Computed values

formula; space group; system; method; result; experiment
zinc-blende GaAs; F-43m; -; r2SCAN+D3(BJ); theoretical band gap 1.1 eV; band gap = 1.4 eV (cubic, 298 K)
tetragonal ordered Mg0.5Cd0.5GeAs2; I-4, no. 82; neutral Cd self-interstitial (Cd_i), pure-element reservoirs, 32-atom supercell; PET-OMAD-S+D3(BJ) (machine-learned potential); formation enthalpy 1.3 eV; -